Simulation summary

Within r²SCAN+D3(BJ), the tetragonal SrAgBi (001) surface (P4/nmm, no. 129) (22.5 Å film) (remark: doubtful: it includes the strain energy of another functional's geometry) is found to have a surface formation energy of 0.49 J/m^2.
The (10-11) surface of Ni2AuSn4 (R-3m) (10.9 Å film) was studied in r²SCAN, where its mean nearest-neighbor separation equals 2.609 Å, its vertical distance between the film's topmost and bottommost nuclei equals 9.605 Å and its minimum interatomic distance equals 2.572 Å.
Within LDA, Sn_Si (q = 0) (site 4 of 15) in monoclinic ordered Sn0.0625Si0.9375 (Cm, no. 8) (48-atom cell) is found to have a theoretical E_LUMO − E_HOMO of 0.000 eV.
Within r²SCAN, the (110) surface of Zr4TiIn5 (P4/mmm) (6.5 Å film) is found to have a work function of 3.95 eV.
Within r²SCAN, orthorhombic LiAg3Bi4Zr2O8Se4 (C222, no. 21) (remark: doubtful: the cell and its end members may not have kept one structure) is found to have a ΔE_mix vs. I4/mmm Li2Bi2ZrO4Se2 and I4/mmm Ag2Bi2ZrO4Se2 of 3.691 meV per atom.
Within vdW-DF3-opt2, Vac_Ti (q = 0) (site 2 of 2) in orthorhombic Ti3ZnO (Cmcm, no. 63) (30-atom cell, from the pure elements) (remark: doubtful: it includes the strain energy of another functional's geometry) is found to have a formation enthalpy of 2.31 eV.
monoclinic Cd5Zn3S7Te (Cm, no. 8) was studied in SOGGA11-X, where its theoretical largest eigenvalue gap in the neighborhood of the Fermi level equals 3.751 eV and its theoretical E_LUMO − E_HOMO equals 3.751 eV.
La_Sc (next to 8 Al) in orthorhombic Sc4AgAl3 (Pmmm, no. 47) (1 in 16) was studied in PBEsol, where its mean density of states in a window of roughly ±0.4 eV centred on E_F equals 0.704 states/eV per atom.
hexagonal Zr6Al2P (P-62m, no. 189) was studied in PET-OMat-S (machine-learned potential), where its B_0 equals 109 GPa.
Within PBEsol, Mg2CdZnO4 (I-42m) is found to have a m_e* of 0.23 m_e.
Within PET-OMat-S (machine-learned potential), the tetragonal MnNbO4 (100) surface (I-4m2, no. 119) (3.9 Å film) is found to have a surface formation energy of 0.29 J/m^2.
Within BEEF-vdW, tetragonal Ti2Ag (I4/mmm, no. 139) is found to have a mean density of states in a window of roughly ±0.2 eV centred on E_F of 0.774 states/eV per atom and an avg. Fermi velocity v_F of 3.125 10⁵ m/s.
Within PBEsol+DMFT, Mn_Ta in orthorhombic TaAl2 (Pnma, no. 62) (1 in 8) is found to have a largest long-lived d-shell local moment in the paramagnetic state of 2.733 Bohr magnetons and a largest instantaneous d-electron local moment of 3.051 Bohr magnetons.
The (010) surface of Mo2C (Pnnm) (7.8 Å film) was studied in r²SCAN+SOC, where its work function equals 3.72 eV. As measured, Mo2C (phase not stated) has a work function of 4.74 eV.
the tetragonal EuZnSbF (100) surface (P4/nmm, no. 129) (8.5 Å film) was studied in PBEsol, where its mean nearest-neighbor separation equals 2.504 Å, its vertical distance between the film's topmost and bottommost nuclei equals 6.871 Å and its minimum interatomic distance equals 2.315 Å.
Within SG4, MgBeC (F-43m) is found to have a m_e* of 0.28 m_e.